r2SCAN run on Ti2CrB6 (space group P6/mmm) finished: G = 244.3 GPa, tensile modulus = 553 GPa